DFT results

crystal, case, theory, remark, thermochemical threshold energy at 0 K [eV]
gas-phase dissociative electron attachment e⁻ + ZnMeCl → ZnMe + Cl⁻, -, CCSD(T)//ωB97X-D3(BJ), not checked against measurements, 1.23
formation of the SiF2⁺/NH2⁻ ion pair in electron collisions with free SiF2(NH2) molecules, -, PBE0-D3(BJ)//ωB97X-D3(BJ), not checked against measurements, 12.73
the gas-phase dissociative ionization e⁻ + BHI → BI⁺ + H + 2 e⁻, -, ωB97M-V//ωB97X-D3(BJ), not checked against measurements, 12.13
gas-phase electron-impact dissociative ionization e + TiCl3(O2CH) → TiCl2(O2CH)⁺ + Cl + 2e, -, PBE0-D3(BJ)//ωB97X-D3(BJ), not checked against measurements, 11.48
gas-phase ion-pair formation e⁻ + TaF5(PMe3) → TaF5⁻ + PMe3⁺ + e⁻, -, PBE0-D3(BJ)//ωB97X-D3(BJ), not checked against measurements, 7.76
gas-phase dissociative ionization e⁻ + Mg(OMe) → Mg + OCH3⁺ (rearranged) + 2 e⁻, -, CCSD(T)//ωB97X-D3(BJ), not checked against measurements, 9.70
electron-impact dissociative attachment of NbF2Cl gas forming NbFCl and F⁻, -, CCSD(T)//ωB97X-D3(BJ), not checked against measurements, 2.52
gas-phase dissociative electron attachment e⁻ + As(vinyl)3 → As(vinyl)2⁻ + C2H3, -, PBE0-D3(BJ)//ωB97X-D3(BJ), not checked against measurements, 1.47
gas-phase dissociative ionization e⁻ + RhCp(CO) → RhCp⁺ + CO + 2 e⁻, -, r2SCAN-D4//ωB97X-D3(BJ), not checked against measurements; a ground state's spin is unsure, 8.81
gas-phase dissociative ionization e⁻ + SiMe3(iPr) → SiMe2(iPr) + CH3⁺ + 2 e⁻, -, PBE0-D3(BJ)//ωB97X-D3(BJ), not checked against measurements, 13.78
reaction RuF(OH)(g) + e⁻ → RuF(g) + OH⁻(g), -, PBE0-D3(BJ)//ωB97X-D3(BJ), not checked against measurements, 2.49
the gas-phase dissociative ionization e⁻ + AlMe2(OH2) → AlMe2⁺ + H2O + 2 e⁻, -, CCSD(T)//ωB97X-D3(BJ), not checked against measurements, 6.70
the gas-phase dissociative electron attachment e⁻ + CHF=CF → C2F2⁻ + H, "parent molecule: 1,2-difluorovinyl radical", B2GP-PLYP-D3(BJ)//ωB97X-D3(BJ), not checked against measurements, 2.07
gas-phase ion-pair formation e⁻ + GaMeBr → GaBr⁻ + CH3⁺ + e⁻, -, CCSD(T)//ωB97X-D3(BJ), not checked against measurements, 10.33
gas-phase ion-pair formation e⁻ + B(O)Me → BO⁻ + CH3⁺ + e⁻, -, CCSD(T)//ωB97X-D3(BJ), not checked against measurements, 12.10
gas-phase dissociative ionization e⁻ + Ni(MeCp)2 → Ni(MeCp)⁺ + MeCp + 2 e⁻, -, PBE0-D3(BJ)//ωB97X-D3(BJ), not checked against measurements; a ground state's spin is unsure, 10.03